{"compound": "sulfur migrating along the Si(0)-Si(III)-O linkage at the -1.5% strained interface between (001) silicon and SiO2 (model B, entry 52, 2.36 Å Si-Si bond, 152° Si-O-Si angle)", "method": "r2SCAN (VASP, on a learned potential's structure)", "Em [eV]": 3.08}
{"compound": "lithium diffusion via the O–Si⁴⁺–O path around site 28 (∠Si–O–Si = 153° and 134°) in Si(001)/SiO2 interface model B with a net charge of +1", "method": "hybrid DFT (HSE06)", "Em [eV]": 0.62}
{"compound": "B diffusion in a-SiO2 model G along Si⁴⁺–O–Si⁴⁺ linkage 1 (∠Si–O–Si = 117°)", "method": "HSE06 (VASP, on a learned potential's structure, mesh: 2)", "Em [eV]": 1.20}
{"compound": "Si⁰–Si²⁺–O diffusion pathway for oxygen at the interface between (001) silicon and SiO2 (charge state +1, model B, entry 28: Si–Si = 2.36 Å, Si–O–Si = 143°)", "method": "r2SCAN (CP2K, relaxed, mesh: 1)", "Em [eV]": 5.88}
{"compound": "silicon diffusion from Si²⁺ via O to Si⁴⁺ in model A of the Si(110)/SiO2 interface (across-type hop 27, ∠Si–O–Si = 149°)", "method": "PET-MAD (a learned potential)", "Em [eV]": 1.47}